{"formula": "a-InGaZnO4 at a low density of 4.75 g/cm³", "case": "O atom (bonded to 1 Ga and 2 Zn; 3.37 Å from the defect) at an O vacancy (charge 0; the missing O was bonded to 1 In and 3 Zn; nearest metals Zn at 1.6 Å, In at 1.6 Å, Zn at 2.3 Å, Zn at 3.0 Å and Zn at 3.1 Å)", "xc": "r²SCAN", "remark": "not checked against measurements; a learned potential made the glass; includes a lasting rearrangement of the glass; with the core hole its sign may differ", "initial-state O 1s binding-energy shift (relative to its element's mean in the defect-free film) [eV]": -0.11, "initial-state O 1s binding-energy shift (relative to the same atom without the defect) [eV]": 0.02}
{"formula": "dried amorphous SiO2 surface exposing strained Si sites (free OH density 1.4 nm⁻²)", "case": "reaction BCl3 → BCl2* + Cl*, slab cell with a surface area of 1.45 nm²", "xc": "HSE06-D3(BJ)//r2SCAN+rVV10", "remark": "not checked against measurements; one patch of a glass that a learned potential made; the slab has a lower form", "reaction energy (from the separated reactants to the adsorbed products) [eV]": -2.06}